Calculations on an O atom (bonded to 2 In and 1 Ga; 2.89 Å from the defect) at interstitial H (charge -1; as H on metal; nearest metals Zn at 1.6 Å, Zn at 1.7 Å, Ga at 2.7 Å, Zn at 3.1 Å and In at 3.1 Å) in amorphous InGaZnO4 of low density (5.24 g/cm³) with r2SCAN (remark: such values missed their lab check; a learned potential made the glass; usually not the lowest form at this charge) yield a nuclear quadrupole coupling constant C_Q of ¹⁷O of 5.49 MHz and a η (EFG) of 0.17.